Relaxed structures from a DFT study of Ta on Hf's site near the interface of amorphous HfO2 on amorphous SiO2

They can include metastable forms and reference structures, such as a clean host or a free molecule. Learned potentials proposed many of the starting structures, and made any amorphous part.

A periodic cell (Hf39O150Si35Ta, charge -2, net moment 1 μB), relaxed in r2SCAN:
225
Lattice="11 0 0 0 11 0 0 0 24.3671" pbc="T T T"
O 7.172 3.957 0.069
Ta 3.703 10.881 0.072
Si 8.044 2.526 0.166
O 0.603 8.977 0.478
O 1.252 3.394 0.556
O 7.064 1.403 0.858
O 9.384 2.926 0.994
O 8.886 5.995 1.114
Hf 10.665 4.821 1.166
Hf 4.35 7.562 1.236
O 5.015 9.605 1.389
O 2.056 0.099 1.506
O 6.302 6.849 1.468
O 8.777 8.771 1.452
Hf 0.017 10.609 1.547
O 4.297 1.057 1.604
Hf 7.331 10.331 1.6
O 9.119 0.296 1.972
Hf 2.381 2.18 1.979
Hf 7.448 5.3 2.43
O 0.629 6.019 2.413
O 4.136 3.36 2.466
O 3.36 6.467 2.565
O 2.952 8.791 2.583
O 0.308 1.5 2.769
O 7.411 3.227 2.819
Hf 5.743 2.142 2.863
O 9.757 4.329 3.031
O 0.065 9.086 3.02
Hf 3.793 10.515 3.005
O 6.005 0.131 3.052
Hf 9.341 2.147 3.065
O 1.708 3.605 3.405
Hf 9.234 8.227 3.419
O 7.497 9.292 3.408
Hf 1.576 7.639 3.497
O 5.781 5.213 3.65
Hf 3.735 4.918 3.742
O 2.795 1.17 3.81
O 8.01 6.548 3.904
O 8.367 0.836 4.356
Hf 0.207 4.915 4.426
O 10.638 7.008 4.544
O 5.555 1.803 4.819
O 2.039 5.939 4.765
Hf 1.29 2.041 4.93
O 10.211 2.785 4.939
O 4.442 10.014 4.852
Hf 6.465 10.167 4.884
O 2.083 8.672 5.207
O 9.284 8.997 5.33
O 3.852 3.829 5.442
Hf 6.513 6.178 5.393
O 6.066 8.216 5.396
O 0.289 0.282 5.515
O 4.427 6.286 5.566
O 1.295 3.844 5.9
O 7.41 4.413 5.885
Hf 9.255 0.105 5.983
O 10.113 5.281 6.215
Hf 4.066 8.337 6.16
Hf 4.508 2.193 6.442
Hf 9.85 7.3 6.452
O 2.496 1.586 6.58
Hf 9.008 3.554 6.558
Hf 2.742 5.13 6.68
Hf 1.094 9.853 6.741
O 7.343 10.538 6.657
O 7.931 6.81 6.971
O 8.559 1.662 7.064
O 0.543 7.938 7.319
O 2.954 9.779 7.329
O 4.999 0.457 7.451
O 3.183 6.996 7.566
O 10.011 10.058 7.606
O 6.034 2.757 7.723
O 5.121 8.66 7.893
O 3.465 3.608 8.002
O 0.036 2.924 8.072
O 1.278 5.444 8.118
Hf 6.907 0.859 8.186
O 5.644 5.654 8.298
O 1.057 0.206 8.422
Hf 1.807 2.068 8.479
O 8.797 4.122 8.51
Hf 7.697 5.917 8.816
Hf 4.086 10.342 8.945
Hf 1.747 7.313 9.002
Hf 10.807 4.55 9.213
O 9.691 6.447 9.161
Hf 5.164 3.85 9.264
Hf 4.863 7.329 9.342
O 3.411 1.258 9.511
O 6.176 10.365 9.535
Hf 10.345 10.558 9.538
O 8.495 1.01 9.582
O 3.205 8.601 9.676
O 6.936 7.464 9.816
O 0.47 8.804 9.799
O 3.419 6.03 10.036
O 5.999 2.08 10.161
O 6.927 4.497 10.189
O 1.421 3.469 10.281
Hf 8.036 2.787 10.524
O 9.063 9.19 10.547
O 0.861 6.114 10.583
O 0.056 0.873 10.818
O 9.864 3.624 10.897
Hf 10.297 7.528 10.905
Hf 7.097 9.276 10.931
O 4.036 3.67 11.009
O 5.156 8.299 11.303
O 3.993 10.6 11.297
Hf 4.275 1.663 11.42
Hf 2.511 4.986 11.465
Hf 0.296 2.506 11.803
O 8.941 6.536 12.036
Si 4.22 9.286 12.199
O 7.301 10.773 12.174
O 2.42 1.873 12.336
O 7.969 2.284 12.407
O 0.28 7.93 12.563
Si 7.05 1.103 13.042
O 5.496 1.556 12.965
O 0.973 4.26 12.959
O 3.429 5.83 13.033
O 7.256 8.172 13.041
O 2.936 8.657 12.965
Si 8.38 7.036 13.434
O 5.19 9.708 13.464
O 0.306 1.77 13.688
Si 1.857 1.39 13.804
O 2.052 10.828 14.001
Si 0.046 7.615 14.108
Si 6.141 8.632 14.181
O 9.604 4.123 14.29
O 7.694 5.881 14.33
Si 2.344 9.305 14.339
Si 0.202 4.545 14.381
Si 4.294 5.993 14.364
O 5.323 7.267 14.42
O 9.453 7.812 14.386
O 7.516 0.827 14.58
O 5.079 4.583 14.612
O 0.399 6.127 14.592
O 2.752 2.179 14.881
O 1.012 8.616 14.925
Si 8.408 4.726 15.217
O 7.01 9.332 15.366
O 3.441 9.256 15.532
O 3.428 6.229 15.735
O 7.218 3.775 15.815
O 0.708 3.883 15.768
Si 7.665 10.795 15.789
Si 5.594 3.886 15.982
O 4.916 2.435 16.279
Si 3.361 1.99 16.359
O 9.203 10.812 16.358
O 9.204 5.363 16.474
O 3.057 0.492 16.849
O 0.274 1.459 16.793
Si 3.362 9.926 16.996
O 6.818 0.29 17.074
Si 0.871 2.963 17.072
O 5.053 4.809 17.226
Si 4.162 6.177 17.182
O 2.47 2.91 17.36
O 5.238 7.366 17.418
Si 10.027 0.665 17.475
O 4.743 9.874 17.755
O 2.338 9.056 17.885
Si 8.9 5.72 18.011
O 7.537 6.517 18.079
O 9.131 1.833 18.196
Si 6.163 10.375 18.215
O 3.04 6.446 18.317
O 0.127 3.503 18.418
Si 6.405 7.522 18.532
O 7.016 9.023 18.489
O 10.093 6.606 18.608
O 10.548 10.715 18.688
O 8.675 4.354 18.834
Si 9.671 3.113 19.044
Si 2.579 7.875 18.975
O 5.977 0.207 19.566
O 1.2 7.636 19.7
Si 10.665 7.311 19.936
O 5.904 7.134 20.018
O 3.647 8.396 20.073
Si 9.985 10.313 20.167
O 9.916 8.708 20.258
O 8.491 10.875 20.308
Si 7.074 0.525 20.695
O 7.199 2.126 20.748
O 9.686 2.854 20.653
Si 4.715 7.621 21.021
O 10.551 6.319 21.2
O 10.897 10.962 21.34
Si 8.346 2.896 21.581
O 3.944 6.336 21.626
O 7.794 4.372 21.889
O 5.318 8.633 22.115
O 6.601 10.968 22.101
O 1.081 2.062 22.479
O 1.177 7.772 22.64
Si 0.56 0.524 22.708
Si 10.808 6.83 22.73
O 2.657 4.244 22.792
O 5.226 4.364 22.763
Si 3.901 5.31 22.888
O 8.524 2.155 23.013
Si 5.741 9.95 23.026
O 1.877 10.481 22.972
Si 6.751 4.802 23.059
O 6.877 6.371 23.205
O 9.531 7.706 23.159
Si 1.992 2.951 23.5
O 0.008 5.591 23.728
Si 1.632 8.937 23.653
O 10.721 0.418 24.053
O 3.052 1.871 24.121
O 6.97 9.368 24.062
O 3.891 6.19 24.227
O 3.178 8.885 24.212
Hf 8.011 7.535 24.363

A periodic cell (Hf39O150Si35Ta, charge -4, net moment 1 μB), relaxed in r2SCAN:
225
Lattice="11 0 0 0 11 0 0 0 24.3671" pbc="T T T"
O 7.179 3.956 0.026
Ta 3.826 10.833 0.092
Si 8.062 2.539 0.156
O 1.243 3.429 0.548
O 0.618 8.999 0.481
O 7.113 1.434 0.886
O 9.404 2.949 0.972
O 8.893 5.987 1.122
Hf 10.674 4.826 1.163
Hf 4.316 7.566 1.22
O 6.305 6.784 1.425
O 2.04 0.197 1.522
O 8.734 8.738 1.461
O 5.161 9.462 1.538
Hf 0.049 10.635 1.54
Hf 7.28 10.326 1.562
O 4.346 1.13 1.653
Hf 2.448 2.214 1.942
O 9.146 0.285 1.981
Hf 7.421 5.332 2.408
O 0.65 6.037 2.406
O 4.173 3.419 2.473
O 2.832 8.798 2.495
O 3.385 6.507 2.628
O 0.306 1.538 2.836
O 7.418 3.278 2.808
Hf 5.761 2.151 2.853
Hf 3.726 10.524 2.852
O 6.065 0.175 3.041
Hf 9.346 2.152 3.04
O 9.808 4.321 3.024
O 0.044 9.094 3.023
O 1.742 3.652 3.415
Hf 9.216 8.245 3.4
O 7.523 9.333 3.447
Hf 1.552 7.648 3.478
Hf 3.725 4.927 3.749
O 5.776 5.241 3.684
O 2.821 1.222 3.827
O 7.999 6.562 3.908
O 8.39 0.9 4.368
Hf 0.216 4.904 4.429
O 10.616 6.988 4.535
O 5.585 1.774 4.84
O 2.027 5.95 4.8
O 4.408 9.969 4.79
Hf 6.401 10.199 4.847
Hf 1.292 2.036 4.877
O 10.208 2.827 4.95
O 2.049 8.674 5.221
O 9.334 9.007 5.347
Hf 6.5 6.202 5.382
O 6.067 8.223 5.409
O 0.282 0.296 5.526
O 3.898 3.862 5.478
O 4.41 6.317 5.588
O 1.321 3.825 5.918
O 7.405 4.441 5.935
Hf 9.24 0.093 5.952
Hf 4.056 8.362 6.124
O 10.127 5.274 6.249
Hf 4.504 2.183 6.411
Hf 9.854 7.297 6.428
Hf 9.007 3.55 6.545
O 2.504 1.571 6.572
O 7.325 10.542 6.628
Hf 2.74 5.146 6.674
Hf 1.079 9.855 6.726
O 7.944 6.831 6.983
O 8.556 1.658 7.069
O 0.522 7.943 7.344
O 2.935 9.783 7.33
O 4.991 0.45 7.449
O 3.181 7.006 7.593
O 10.004 10.089 7.62
O 6.022 2.741 7.731
O 5.106 8.674 7.89
O 3.448 3.611 8.024
O 0.03 2.915 8.102
O 1.273 5.448 8.14
Hf 6.91 0.846 8.152
O 5.625 5.648 8.302
Hf 1.818 2.079 8.432
O 1.063 0.21 8.451
O 8.794 4.109 8.524
Hf 7.688 5.904 8.793
Hf 4.068 10.347 8.929
Hf 1.738 7.32 9.005
Hf 10.799 4.55 9.219
O 9.667 6.428 9.212
Hf 5.151 3.838 9.253
Hf 4.849 7.332 9.317
O 3.402 1.266 9.517
O 6.171 10.365 9.531
Hf 10.347 10.56 9.538
O 8.477 1.006 9.583
O 3.197 8.612 9.691
O 6.923 7.455 9.809
O 0.46 8.806 9.822
O 3.41 6.044 10.054
O 5.985 2.082 10.185
O 6.914 4.49 10.186
O 1.411 3.477 10.303
Hf 8.027 2.784 10.508
O 9.05 9.183 10.548
O 0.854 6.124 10.603
O 0.009 0.857 10.872
O 9.851 3.625 10.915
Hf 10.284 7.527 10.91
Hf 7.082 9.272 10.908
O 4.026 3.674 11.016
O 5.152 8.296 11.309
O 3.988 10.604 11.308
Hf 4.271 1.667 11.411
Hf 2.502 4.989 11.459
Hf 0.286 2.509 11.801
O 8.95 6.527 12.073
Si 4.213 9.284 12.195
O 7.281 10.751 12.188
O 2.412 1.867 12.343
O 7.957 2.269 12.401
O 0.261 7.951 12.58
Si 7.036 1.093 13.037
O 5.483 1.548 12.975
O 0.968 4.266 12.969
O 3.421 5.825 13.047
O 2.922 8.662 12.963
O 7.246 8.161 13.054
Si 8.374 7.038 13.456
O 5.172 9.698 13.475
O 0.301 1.793 13.705
Si 1.846 1.392 13.805
O 2.013 10.826 14.011
Si 0.03 7.62 14.118
Si 6.131 8.629 14.185
O 9.599 4.112 14.305
Si 2.328 9.305 14.337
Si 0.196 4.543 14.383
O 7.691 5.88 14.356
Si 4.288 5.987 14.372
O 5.315 7.263 14.437
O 9.44 7.821 14.414
O 7.501 0.824 14.585
O 5.08 4.577 14.622
O 0.375 6.128 14.597
O 2.756 2.161 14.886
O 1.007 8.606 14.941
Si 8.408 4.722 15.232
O 7.003 9.333 15.37
O 3.428 9.261 15.526
O 3.423 6.213 15.746
O 7.217 3.77 15.83
O 0.719 3.895 15.771
Si 7.668 10.793 15.792
Si 5.593 3.876 15.991
O 4.919 2.422 16.283
O 9.216 10.815 16.337
Si 3.362 1.977 16.364
O 9.214 5.357 16.483
O 0.284 1.465 16.775
O 3.052 0.485 16.867
Si 3.367 9.916 16.996
O 6.851 0.274 17.1
Si 0.877 2.967 17.069
O 5.046 4.791 17.236
Si 4.155 6.161 17.193
O 2.477 2.909 17.358
O 5.231 7.349 17.422
Si 10.037 0.67 17.46
O 4.769 9.869 17.708
O 2.358 9.039 17.889
Si 8.905 5.725 18.018
O 7.535 6.509 18.061
O 9.141 1.848 18.161
Si 6.172 10.36 18.234
O 3.031 6.425 18.322
O 0.134 3.503 18.414
Si 6.393 7.494 18.548
O 7.001 8.995 18.512
O 10.093 6.621 18.606
O 10.57 10.728 18.669
O 8.684 4.357 18.834
Si 9.676 3.111 19.04
Si 2.594 7.861 18.992
O 5.958 0.192 19.576
O 1.205 7.632 19.698
Si 10.668 7.322 19.942
O 5.888 7.068 20.014
O 3.676 8.379 20.063
O 9.928 8.726 20.234
Si 9.988 10.333 20.153
O 8.484 10.879 20.212
O 9.691 2.838 20.637
Si 7.076 0.499 20.701
O 7.21 2.104 20.729
Si 4.738 7.621 21.051
O 10.534 6.327 21.193
O 10.868 10.999 21.326
Si 8.348 2.878 21.571
O 3.937 6.359 21.666
O 7.796 4.356 21.848
O 5.39 8.649 22.069
O 6.684 10.922 22.105
O 1.112 2.039 22.476
Si 0.591 0.498 22.707
O 5.229 4.346 22.697
Si 10.792 6.832 22.737
O 1.157 7.756 22.651
O 2.639 4.246 22.75
Si 3.901 5.283 22.894
O 1.856 10.418 22.913
O 8.539 2.151 23.002
Si 6.747 4.791 23.019
Si 5.716 9.988 23.063
O 6.878 6.358 23.154
O 9.512 7.704 23.151
Si 2.002 2.953 23.503
O 10.979 5.574 23.707
Si 1.666 8.917 23.664
O 10.732 0.426 24.044
O 7.007 9.335 24.034
O 3.063 1.941 24.171
O 3.202 8.739 24.175
O 3.916 6.078 24.278
Hf 7.979 7.529 24.352

A periodic cell (Hf39O150Si35Ta, charge -3), relaxed in r2SCAN:
225
Lattice="11 0 0 0 11 0 0 0 24.3671" pbc="T T T"
O 7.184 3.935 0.032
Si 8.069 2.513 0.141
Ta 3.755 10.866 0.106
O 0.614 8.993 0.485
O 1.24 3.421 0.559
O 7.112 1.373 0.811
O 9.398 2.929 0.98
O 8.885 5.98 1.105
Hf 10.664 4.824 1.165
Hf 4.351 7.56 1.246
O 2.041 0.16 1.507
O 6.305 6.786 1.45
O 8.736 8.741 1.47
O 5.148 9.492 1.513
O 4.362 1.095 1.593
Hf 7.304 10.324 1.587
Hf 0.028 10.627 1.552
O 9.137 0.284 1.999
Hf 2.403 2.205 1.966
Hf 7.444 5.3 2.423
O 0.641 6.021 2.412
O 4.14 3.386 2.467
O 2.86 8.787 2.51
O 3.396 6.492 2.616
O 0.316 1.523 2.803
O 7.409 3.227 2.794
Hf 5.737 2.153 2.891
Hf 3.736 10.514 2.87
O 6.058 0.178 3.046
O 9.756 4.339 3.027
O 0.046 9.086 3.024
Hf 9.347 2.152 3.055
O 1.718 3.634 3.411
Hf 9.22 8.237 3.424
Hf 1.556 7.64 3.488
O 7.525 9.336 3.458
O 5.785 5.196 3.672
O 2.824 1.209 3.81
Hf 3.727 4.916 3.752
O 7.996 6.556 3.904
O 8.395 0.899 4.375
Hf 0.208 4.902 4.43
O 10.62 6.986 4.542
O 2.03 5.939 4.785
O 4.405 9.964 4.781
O 5.574 1.773 4.854
Hf 1.299 2.035 4.905
O 10.224 2.824 4.936
Hf 6.4 10.193 4.865
O 2.054 8.665 5.212
Hf 6.506 6.186 5.387
O 6.062 8.216 5.402
O 9.33 8.993 5.356
O 0.284 0.292 5.521
O 3.879 3.837 5.461
O 4.418 6.294 5.573
O 1.315 3.828 5.912
O 7.413 4.42 5.907
Hf 9.242 0.083 5.965
Hf 4.056 8.346 6.13
O 10.127 5.267 6.243
Hf 4.502 2.186 6.445
Hf 9.857 7.285 6.45
O 2.5 1.573 6.581
Hf 9.01 3.541 6.551
O 7.329 10.534 6.635
Hf 2.743 5.134 6.679
Hf 1.084 9.853 6.731
O 7.936 6.814 6.974
O 8.563 1.65 7.07
O 0.533 7.941 7.338
O 2.945 9.78 7.318
O 4.999 0.442 7.44
O 3.182 6.998 7.576
O 10.012 10.083 7.621
O 6.03 2.742 7.738
O 5.11 8.665 7.883
O 3.46 3.606 8.014
O 0.031 2.913 8.086
O 1.278 5.442 8.129
Hf 6.913 0.845 8.166
O 5.635 5.647 8.297
O 1.071 0.2 8.443
Hf 1.81 2.068 8.46
O 8.794 4.11 8.516
Hf 7.692 5.907 8.802
Hf 4.074 10.342 8.929
Hf 1.744 7.313 9.002
Hf 10.803 4.546 9.212
O 9.68 6.437 9.178
Hf 5.158 3.843 9.265
Hf 4.857 7.33 9.322
O 3.416 1.264 9.509
O 6.171 10.363 9.53
Hf 10.349 10.555 9.543
O 8.483 1.003 9.585
O 3.201 8.606 9.678
O 6.929 7.459 9.807
O 0.467 8.802 9.816
O 3.416 6.036 10.044
O 5.993 2.082 10.183
O 6.921 4.494 10.188
O 1.417 3.471 10.29
Hf 8.031 2.783 10.514
O 9.056 9.183 10.547
O 0.856 6.115 10.59
O 0.035 0.868 10.844
O 9.858 3.626 10.904
Hf 10.29 7.523 10.904
Hf 7.088 9.272 10.916
O 4.03 3.671 11.015
O 5.153 8.296 11.302
O 3.987 10.6 11.3
Hf 4.276 1.662 11.416
Hf 2.507 4.987 11.461
Hf 0.291 2.51 11.802
O 8.942 6.53 12.051
Si 4.215 9.283 12.192
O 7.29 10.76 12.179
O 2.416 1.871 12.336
O 7.966 2.274 12.403
O 0.27 7.935 12.569
Si 7.045 1.097 13.038
O 5.491 1.55 12.971
O 0.969 4.266 12.961
O 3.424 5.827 13.041
O 7.25 8.167 13.045
O 2.927 8.658 12.961
Si 8.375 7.038 13.442
O 5.178 9.702 13.466
O 0.305 1.784 13.696
Si 1.853 1.393 13.801
O 2.034 10.829 14.003
Si 0.037 7.618 14.11
Si 6.135 8.632 14.18
O 9.601 4.122 14.299
O 7.69 5.883 14.341
Si 2.336 9.305 14.334
Si 0.199 4.547 14.379
Si 4.291 5.991 14.368
O 5.318 7.266 14.429
O 9.445 7.817 14.396
O 7.513 0.825 14.58
O 5.08 4.582 14.619
O 0.388 6.129 14.596
O 2.758 2.171 14.88
O 1.007 8.615 14.928
Si 8.408 4.731 15.225
O 7.004 9.334 15.366
O 3.433 9.258 15.525
O 3.426 6.223 15.742
O 7.22 3.779 15.827
O 0.717 3.887 15.763
Si 7.667 10.794 15.789
Si 5.595 3.885 15.989
O 4.92 2.431 16.282
O 9.21 10.81 16.347
Si 3.365 1.985 16.358
O 9.21 5.375 16.475
O 0.281 1.459 16.782
O 3.056 0.49 16.853
Si 3.365 9.922 16.991
O 6.835 0.286 17.084
Si 0.876 2.964 17.064
O 5.05 4.803 17.233
Si 4.157 6.171 17.189
O 2.474 2.91 17.356
O 5.232 7.36 17.426
Si 10.032 0.666 17.465
O 4.756 9.873 17.728
O 2.348 9.05 17.884
Si 8.902 5.729 18.013
O 7.536 6.521 18.072
O 9.134 1.842 18.169
Si 6.167 10.373 18.221
O 3.034 6.438 18.32
O 0.128 3.508 18.404
Si 6.4 7.516 18.542
O 7.01 9.016 18.497
O 10.091 6.613 18.619
O 10.554 10.725 18.682
O 8.673 4.356 18.82
Si 9.672 3.116 19.027
Si 2.586 7.872 18.981
O 5.962 0.203 19.569
O 1.202 7.643 19.698
Si 10.668 7.322 19.946
O 5.902 7.117 20.023
O 3.661 8.392 20.066
Si 9.98 10.328 20.163
O 9.922 8.722 20.253
O 8.477 10.873 20.26
O 9.693 2.857 20.629
Si 7.069 0.52 20.695
O 7.208 2.121 20.728
Si 4.723 7.625 21.036
O 10.557 6.334 21.209
O 10.867 10.994 21.337
Si 8.353 2.896 21.561
O 3.941 6.345 21.637
O 7.786 4.367 21.856
O 5.336 8.644 22.105
O 6.63 10.965 22.105
O 1.08 2.06 22.489
Si 0.558 0.52 22.716
O 5.221 4.362 22.747
Si 10.817 6.841 22.745
O 1.191 7.769 22.661
O 2.648 4.247 22.784
Si 3.896 5.306 22.894
O 1.849 10.463 22.944
O 8.562 2.16 22.985
Si 6.751 4.791 23.039
Si 5.735 9.97 23.042
O 6.883 6.36 23.18
O 9.536 7.714 23.166
Si 1.988 2.956 23.511
O 0.006 5.591 23.725
Si 1.652 8.95 23.664
O 6.995 9.35 24.036
O 10.71 0.423 24.056
O 3.038 1.904 24.165
O 3.887 6.17 24.241
O 3.205 8.881 24.213
Hf 7.999 7.528 24.356

A periodic cell (Hf39O150Si35Ta, charge -1), relaxed in r2SCAN:
225
Lattice="11 0 0 0 11 0 0 0 24.3671" pbc="T T T"
Hf 8.023 7.551 0.016
O 7.215 3.986 0.088
Ta 3.665 10.896 0.13
Si 8.046 2.532 0.169
O 1.437 3.222 0.511
O 0.626 8.9 0.505
O 7.032 1.416 0.823
O 9.39 2.929 1.016
O 8.935 6.019 1.14
Hf 10.665 4.79 1.159
Hf 4.385 7.54 1.196
O 4.904 9.807 1.276
O 2.006 0.093 1.353
O 8.861 8.867 1.397
O 6.344 6.914 1.475
Hf 10.938 10.566 1.477
Hf 7.319 10.38 1.569
O 4.149 1.11 1.69
O 9.067 0.333 1.949
Hf 2.252 2.162 2.13
O 0.63 5.985 2.4
Hf 7.553 5.258 2.475
O 3.349 6.46 2.494
O 4.05 3.378 2.573
O 3.077 8.811 2.638
O 0.245 1.433 2.683
O 7.401 3.189 2.842
Hf 5.679 2.184 2.923
O 0.088 9.113 3.015
O 5.962 0.149 3.066
Hf 9.316 2.118 3.088
O 9.679 4.354 3.056
Hf 3.818 10.552 3.16
O 7.449 9.253 3.307
O 1.517 3.535 3.446
Hf 9.242 8.258 3.381
Hf 1.604 7.655 3.451
O 5.839 5.225 3.638
Hf 3.818 5.009 3.791
O 2.65 1.066 3.9
O 8.058 6.565 3.925
O 8.314 0.753 4.358
Hf 0.192 4.972 4.411
O 10.668 7.073 4.522
O 2.058 5.973 4.717
O 5.447 1.881 4.84
O 4.527 10.054 4.942
Hf 6.558 10.141 4.874
O 10.163 2.709 4.971
Hf 1.254 2.086 5.093
O 2.141 8.684 5.156
O 9.208 9.036 5.28
O 3.685 3.783 5.393
Hf 6.567 6.181 5.414
O 6.101 8.204 5.394
O 0.273 0.286 5.549
O 4.475 6.242 5.566
O 1.193 3.942 5.923
O 7.421 4.405 5.881
Hf 9.252 0.153 6.02
O 10.062 5.341 6.167
Hf 4.113 8.328 6.176
Hf 9.824 7.353 6.423
Hf 4.437 2.255 6.535
Hf 9.026 3.583 6.586
O 2.418 1.661 6.728
Hf 2.701 5.131 6.702
Hf 1.137 9.807 6.666
O 7.328 10.571 6.677
O 7.937 6.831 6.99
O 8.547 1.694 7.091
O 0.537 7.948 7.29
O 2.986 9.779 7.286
O 4.983 0.504 7.473
O 3.168 7.01 7.533
O 9.919 10.007 7.613
O 6.028 2.796 7.746
O 5.14 8.67 7.898
O 3.535 3.723 7.989
O 0.025 2.964 8.055
O 1.256 5.482 8.13
Hf 6.888 0.893 8.207
O 1.041 0.063 8.337
O 5.679 5.708 8.321
O 8.802 4.161 8.522
Hf 1.626 1.925 8.707
Hf 7.714 5.954 8.856
Hf 4.09 10.361 8.938
Hf 1.75 7.34 9.001
Hf 10.806 4.588 9.231
O 9.705 6.472 9.197
Hf 5.166 3.909 9.284
Hf 4.887 7.358 9.371
O 3.398 1.27 9.511
O 6.166 10.392 9.546
Hf 10.332 10.552 9.484
O 8.506 1.027 9.609
O 3.21 8.619 9.661
O 6.96 7.51 9.841
O 0.468 8.82 9.794
O 3.444 6.047 10.029
O 5.998 2.109 10.169
O 6.939 4.536 10.218
O 1.422 3.532 10.296
O 0.28 1.093 10.431
Hf 8.02 2.811 10.546
O 0.881 6.157 10.601
O 9.085 9.238 10.587
O 9.859 3.635 10.905
Hf 10.308 7.561 10.935
O 4.032 3.688 11.02
Hf 7.107 9.314 10.952
O 5.163 8.327 11.307
O 3.983 10.616 11.3
Hf 4.282 1.681 11.426
Hf 2.522 5.022 11.467
Hf 0.301 2.538 11.791
O 8.957 6.556 12.055
Si 4.221 9.306 12.207
O 7.301 10.812 12.186
O 2.411 1.866 12.319
O 7.965 2.311 12.427
O 0.283 7.983 12.587
O 5.489 1.585 12.976
O 0.958 4.229 12.957
O 3.414 5.852 13.036
O 7.266 8.195 13.046
O 2.956 8.642 12.972
Si 7.042 1.133 13.065
Si 8.384 7.054 13.451
O 5.197 9.731 13.463
O 0.269 1.664 13.595
Si 1.839 1.35 13.773
O 2.066 10.798 13.98
Si 0.05 7.629 14.126
Si 6.138 8.646 14.182
O 9.587 4.126 14.268
O 7.69 5.896 14.337
Si 0.181 4.546 14.376
Si 4.291 6.008 14.363
O 5.321 7.28 14.405
O 9.458 7.822 14.41
Si 2.366 9.282 14.353
O 7.5 0.846 14.597
O 5.069 4.594 14.592
O 0.4 6.124 14.565
O 2.687 2.161 14.867
O 1.037 8.598 14.954
Si 8.392 4.721 15.208
O 6.999 9.34 15.372
O 3.466 9.252 15.541
O 0.68 3.862 15.749
O 3.425 6.241 15.732
O 7.199 3.766 15.789
Si 7.65 10.802 15.797
Si 5.576 3.883 15.959
O 4.886 2.433 16.231
Si 3.336 1.982 16.334
O 9.189 10.807 16.348
O 9.196 5.332 16.472
O 3.051 0.484 16.835
O 0.262 1.442 16.788
Si 3.363 9.922 17.006
O 6.801 0.293 17.08
Si 0.855 2.95 17.06
O 5.044 4.801 17.209
Si 4.159 6.173 17.178
O 2.454 2.905 17.339
O 5.238 7.362 17.413
Si 10.018 0.643 17.471
O 4.728 9.88 17.798
O 2.33 9.047 17.881
Si 8.892 5.689 18.01
O 7.544 6.511 18.074
O 9.13 1.802 18.212
Si 6.162 10.375 18.227
O 3.036 6.437 18.313
O 0.113 3.495 18.403
Si 6.41 7.518 18.521
O 7.017 9.021 18.485
O 10.098 6.556 18.61
O 10.525 10.662 18.664
O 8.656 4.324 18.834
Si 9.668 3.094 19.043
Si 2.565 7.862 18.969
O 6.006 0.208 19.581
O 1.188 7.625 19.7
Si 10.658 7.273 19.934
O 5.905 7.127 20.008
O 3.63 8.376 20.076
Si 9.99 10.265 20.151
O 9.889 8.662 20.253
O 8.518 10.865 20.365
Si 7.094 0.52 20.715
O 9.712 2.839 20.653
O 7.22 2.121 20.782
Si 4.707 7.594 21.001
O 10.558 6.28 21.202
O 10.97 10.89 21.284
Si 8.382 2.893 21.591
O 3.957 6.301 21.616
O 7.861 4.38 21.905
O 5.299 8.603 22.109
O 6.586 10.953 22.111
O 1.139 1.972 22.482
Si 0.583 0.447 22.67
O 5.296 4.354 22.742
Si 10.819 6.774 22.732
O 1.197 7.7 22.657
O 2.74 4.174 22.773
Si 3.955 5.27 22.869
O 8.554 2.16 23.03
Si 5.704 9.925 22.995
O 1.901 10.413 22.998
Si 6.807 4.815 23.059
O 6.916 6.384 23.213
O 9.554 7.655 23.183
Si 2.16 2.817 23.433
O 0.017 5.523 23.732
Si 1.647 8.864 23.672
O 3.323 1.696 23.775
O 10.672 0.313 23.969
O 6.905 9.357 24.085
O 3.955 6.152 24.216
O 3.185 8.829 24.235
